Calculated properties

Calculations on CsCl-type RuSi (under 4.5 GPa pressure) with PBEsol (remark: doubtful: it includes the strain energy of another functional's geometry) yield an enthalpy with the P213 phase taken as zero of -38.43 meV atom⁻¹.